| formula | symmetry | system | method | V/N [Å³/atom] |
|---|---|---|---|---|
| CrSBr | Pmmn, orthorhombic | at 6 gigapascals | r²SCAN+rVV10 | 19 |